Computed values

According to PBEsol ΔSCF on r2SCAN+rVV10 geometries, a surface Si atom (bonded to 3 N, and to C of the adsorbate; 0.2 Å below the adsorbate-free surface's top heavy atom) beside intact adsorbed dicobalt hexacarbonyl tert-butylacetylene on pristine β-Si3N4(0001) (coverage 0.67 per nm²) (remark: its lab check passed, but had no case like this; the surface is metastable, as it has a lower form; partly dissociated, with a bond stretched by over 18%; at best metastable, as a reacted form is lower; a bond of the surface opens) has a Si 2p3/2 binding energy (referenced to the vacuum level of the adsorbate-free surface, calibrated to one measured line) of 106.47 eV and a ΔBE(Si 2p3/2) vs. the substrate peak of -0.26 eV.
At the PBE0-D3(BJ) on r2SCAN+rVV10 geometries level, the reaction Ge-Se + HCl → Ge-Cl + H-Se of one molecule with one Ge-Se bond in amorphous GeSe (at one 2.4 Å bond picked as typical, with the attacked Ge bonded to 2 Se and 2 Ge, and the leaving Se to 2 Ge at an angle of 96° to the bond) (remark: barely checked against measurements; a learned potential made the glass; other bonds change too; probably about 0.2 eV too low, to judge by coupled cluster on molecules; the highest of 2 saddles; the attacked bond doesn't fully break) shows a saddle-point energy (isolated molecule + pristine glass taken as zero) of 1.41 eV and a ΔE‡ relative to the molecule's lowest minimum beside the bond of 1.44 eV.
At the HSE06 ΔSCF on r2SCAN+rVV10 geometries level, a C atom (bonded to 3 H and Al; one of 3 alike) of intact adsorbed AlMe3 on OH-terminated 4H-SiC(0001) (one OH per surface Si atom) (coverage 1.02 per nm²) (remark: not checked against measurements; an idealized termination) shows a ΔEB(C 1s) relative to gaseous Me3Al (reference C bound to 3 H and Al) of -1.86 eV.
According to r2SCAN on r2SCAN+rVV10 geometries, γ-InSe (R3m) with P on 2% of the Se sites (3.4×10²⁰ cm⁻³) (bulk layered crystal, periodic array of neutral dopants, site beside 3 In (in its layer's lower half, along z), at the undoped r2SCAN+rVV10 lattice, site symmetry 3m) (remark: not checked against measurements; another form is close in energy, and other methods may prefer it) has a spin-orbit correction to the Fermi level's depth below the valence band maximum of the undoped host with rigid bands at the same hole density of 0.012 eV.
At the RPBE on rescaled PBEsol geometries level, the solute Ag on the (111) surface of Rh [Fm-3m] (unreconstructed, with the B step (close-packed, with a triangular microfacet), on the vicinal (332) surface with terraces 12.3 Å wide, one Ag per 8.0 Å of step) (remark: the same calculation in r2SCAN+rVV10 missed its lab check) shows a step-edge binding energy Eb (most favourable terrace site to most favourable step site, positive for attraction to the step) of 0.37 eV, a ΔE_step per unit step length (Ag, terrace → step) of -45 meV/Å, a log₁₀(θ_step/θ_terrace) for the most favorable step and terrace sites in the dilute Boltzmann limit at 25 °C of 6.3, a log₁₀(θ_step/θ_terrace) for the most favorable step and terrace sites in the dilute Boltzmann limit at 200 °C of 3.9 and a log₁₀(θ_step/θ_terrace) for the most favorable step and terrace sites in the dilute Boltzmann limit at 400 °C of 2.8.
At the r2SCAN+rVV10 level, H at an interstitial site near the interface between the MoS2 monolayer and its amorphous Al2O3 overlayer (0.1 Å into the monolayer MoS2 from interface 2, bonded to 1 O at charge +1, bonded to 1 Al at charge -1, Fermi level at the VBM of monolayer MoS2, against H2 molecules) (remark: one site in one model; includes a wider rearrangement of the stack; not converged with the cell's size; not checked against measurements) shows a defect formation energy in charge state 0 of 1.61 eV.
According to transition-state theory on r2SCAN+rVV10, an adsorbed Sn monomer on clean NiSi(010) (Miller indices referred to the Pnma cell with shortest edge b) (remark: this method missed its lab check on barriers; probably depends on the cell's size; the thin slab distorts; the surface is metastable, as it has a lower form) has a per-path rate constant for hopping in the lowest-barrier direction at 25 °C of 1.4 s⁻¹, a per-path rate constant for hopping in the lowest-barrier direction at 100 °C of 410 s⁻¹, a per-path rate constant for hopping in the lowest-barrier direction at 250 °C of 260000 s⁻¹ and a per-path rate constant for hopping in the lowest-barrier direction at 400 °C of 9.4e+06 s⁻¹.
At the TASK level, N on O's site near the interface of amorphous HfO2 on amorphous InGa3Zn2O8 (0.6 Å into the amorphous InGa3Zn2O8 from interface 1) (remark: one site in one model; shallow levels aren't counted; includes a wider rearrangement of the stack; a more oxidized form may be more stable) shows an energetically favored charge state with the Fermi level at the top of the valence band of amorphous InGa3Zn2O8 of 5 e and a charge state of lowest formation energy at the conduction band minimum of amorphous InGa3Zn2O8 of -1 e.
According to r2SCAN with HSE06 band edges, the Cu_{Si} defect in Si2CN4 [Aea2] (remark: this method missed its lab check on levels) has a ZPL energy for electron capture by the -1 charge state of 3.13 eV, a relaxation energy for electron capture in charge state -1 of 0.60 eV, an average phonon energy ⟨ħω⟩ for electron trapping at a defect of charge -1 of 106 meV, a classical energy barrier to non-radiative electron capture by the defect in charge state -1 of 2.66 eV and a luminescence band width at 300 K for capture of an electron by the defect with charge -1 of 0.60 eV.
According to RPBE, IrSi [Pnma] (MnP-type structure, axes b < a < c, in shear on (101) along [010], other stresses relaxed) (remark: past the first instability in r2SCAN) has a true shear stress at a shear strain of 17.5% of 10.2 GPa, a true shear stress at a shear strain of 19.6% of 10.4 GPa, a true shear stress at a shear strain of 21% of 10.3 GPa, a true shear stress at a shear strain of 21.4% of 10.2 GPa, a true shear stress at a shear strain of 21.9% of 7.50 GPa and a true shear stress at a shear strain of 22.8% of 6.69 GPa.
According to HSE06, the S_{O} defect in HfZrO4 [Pc] (on the O site with 2 Hf + 1 Zr neighbours at a mean 2.11 Å, net spin 1 μB at charge +3 and 0 μB at charge +2, in a metastable form at charge +3) (remark: one charge is never the lowest (negative U); the host also self-traps holes; such energies were too low in their lab check) has a vertical photoionization energy for hole emission from charge state +3 of 1.79 eV.
According to binary-encounter-Bethe (BEB) theory on G0W0 levels//ωB97X-D3(BJ), gaseous IrO2(OH)2 (name: dihydroxodioxoiridium) (remark: not checked against measurements) has a 10 eV total electron ionisation (EI) cross-section of 0.0195 Å², a 12 eV total electron ionisation (EI) cross-section of 0.185 Å², a 15 eV total electron ionisation (EI) cross-section of 1.07 Å², a 20 eV total electron ionisation (EI) cross-section of 3.38 Å², a 30 eV total electron ionisation (EI) cross-section of 7.09 Å² and a 50 eV total electron ionisation (EI) cross-section of 10.7 Å².
According to PBEsol on HSE06 geometries, Zn on Ga's site next to Zr on Ga's site in β-Ga2O3 [C2/m] (charge +1, spin 1/2, on the Ga site with 4 O at a mean 1.84 Å and the Ga site with 6 O at a mean 2.00 Å, about C1 symmetry, nucleus: Ga with 6 O at 1.92 to 2.06 Å, 2.02 Å from the atom with the most spin) (remark: the sign means little, as η is near 1) has a ⁶⁹Ga quadrupole coupling constant of -8.14 MHz.
According to r2SCAN with semicore states, a Ga atom (bonded to 4 O at 1.80 to 1.89 Å) in amorphous Ga-Zn mixed oxide with a molar Ga-to-Zn ratio of 2:1 (defect-free, quenched sample 6) (remark: such values missed their lab check; a learned potential made the glass) has a ⁷¹Ga quadrupole coupling C_Q (eQV_zz/h) of 24.5 MHz.
According to LAK on r2SCAN geometries, GaAlAs2 (P-4m2) with Si on 6.25% of the Ga sites (6.8×10²⁰ cm⁻³) (ordered alloy, periodic array of neutral dopants, at the undoped r2SCAN lattice, no spin-orbit coupling) (remark: not checked against measurements) has an EV(doped) − EV(undoped) with the host cores aligned of -0.053 eV, a Bloch character retained by the valence band edge of 99 %, a projection of the VBM state onto Si of 0.4 %, a CBM energy of the doped crystal relative to the pristine CBM, after alignment at the host cores of -0.120 eV, a retained spectral weight at the conduction band minimum (CBM) of 94 % and a silicon character of the conduction band edge of 5.5 %.
At the PBEsol level, a SnS-type SiGeSeTe monolayer with Si and Te on top and Ge and Se on the bottom (in a form with the polar displacement turned along the zigzag axis, on the polar form's lattice) (remark: not checked against measurements; the gap closes, so it's sensitive to the k-mesh) shows an energy referenced to the polar state of 20.15 meV per 4-atom cell.